monoclinic HfSnO4 (001) surface in P2_1/c, monoclinic, film 8.1 angstroms in thickness by PBE0@PBE => electron affinity 3.62 eV
chalcopyrite AgGaSe2 (110) surface in I-42d, tetragonal, film 6.3 angstroms in thickness by PBEsol => electron affinity 4.38 eV
4H-SiC (10-10) surface in P6_3mc, hexagonal, 8.0 Å film with H-terminated surfaces by LDA => electron affinity 2.50 eV
tetragonal SnO, free-standing 2D crystal, 2-layer slab by rev-vdW-DF2 => electron affinity 3.67 eV; vs observed: SnO (P4/nmm): electron affinity = 3.8 eV (printed film about 4 nm thick, UPS)
LiSiNO in Pca21, (100) surface, 10.5 Å film by PBE => electron affinity 2.41 eV
LaYO3 in P3m1, (11-20) surface, 3.8 Å film by PBE0@PBE => electron affinity 0.90 eV
rhombohedral Si2CGe (11-20) surface in R3m, rhombohedral, film 3.6 angstroms in thickness by PW91 => electron affinity 4.04 eV
2H-WTe2, free-standing 2D crystal, 3-layer slab by optB88-vdW => electron affinity 3.92 eV
trigonal SnO2 (0001) surface in P3_121, trigonal, film 10.4 angstroms in thickness by r2SCAN => electron affinity 5.46 eV; vs observed: SnO2 (P42/mnm): electron affinity = 4.8 eV
SrH2 in Fm-3m, (111) surface, 10.2 Å film by HSE06@PBE => electron affinity 2.19 eV
GeSe, S substituting for Se in a sheet, 1 in 18 by HSE06@PBE => electron affinity 3.15 eV
wurtzite MgSe (11-20) surface, film 6.3 angstroms in thickness by HSE06@PBE => electron affinity 2.99 eV
α-Ga2O3 (0001) surface in R-3c, rhombohedral, film 6.7 angstroms in thickness by PBEsol => electron affinity 4.09 eV; vs observed: Ga2O3 (C2/m): electron affinity = 4 eV (approximate)
rhombohedral WSSe in R3m, rhombohedral, free-standing 2D crystal, 2-layer slab by HSE06@PBE (remark: doubtful) => electron affinity 2.97 eV
tetragonal ordered Sc0.8Al0.2N (110) surface in I4/mmm, tetragonal, film 8.9 angstroms in thickness by PBE => electron affinity 3.13 eV
MgCdSe2 in R3m, (11-20) surface, 8.6 Å film by PBE => electron affinity 4.06 eV